{"formula": "V3Mo2", "sg": "I4/mmm", "xc": "DFT-r2SCAN", "300 K lattice-scattering resistivity in the basal plane [uOhm cm]": 12.00, "ρph(300 K) along c [uOhm cm]": 18.44, "λ": 0.763, "electronic mean free path at T = 300 K [nm]": 5.047}
{"formula": "TaBiCaBaO6", "sg": "Cm", "case": "constrained to the BaSrBiTaO6 lattice", "xc": "DFT-r2SCAN", "remark": "without LO-TO splitting", "highest optical phonon frequency at Γ [cm^-1]": 747}